Computed values

formula & symmetry & case & functional & remark & result \\
\hline
rhombohedral Na₃AsS₃ & No. 161 & - & PET-MAD-S 1.6 (machine-learned potential) & without LO-TO splitting & highest phonon wavenumber at q = 0 (without LO–TO splitting) 356 cm⁻¹ \\
W2Se3Te & - & sheet, +3.2% biaxial strain in its plane & r2SCAN+SOC & doubtful & VBM depth below vacuum 4.8 eV \\